Simulation summary

EuFCl (P4/nmm), +2% uniaxial strain along [001]
functional: PBEsol+D3(BJ)
maximum site-projected spin moment: 6.994 Bohr magnetons